First-principles data

Zr3NbC4 (Pm-3m, no. 221) / DFT-r2SCAN / ratio of the density of states at the Fermi level to its mean on the fuller side: 0.677 / mean density of states on the fuller side: 0.32 per eV per atom